{"compound": "GaPN2O", "space_group": "Cm", "method": "GGA-PBEsol", "length of lattice vector a [Å]": 5.346, "length of lattice vector b [Å]": 8.798, "lattice parameter c [Å]": 5.040, "theoretical density [g/cc]": 4.056, "average nearest-neighbor distance [Å]": 1.656, "lattice angle β of the conventional cell [degrees]": 91.31}
{"compound": "MoGeSi", "space_group": "I4mm", "method": "GGA-PBEsol", "length of lattice vector a [Å]": 3.245, "lattice parameter c [Å]": 8.010}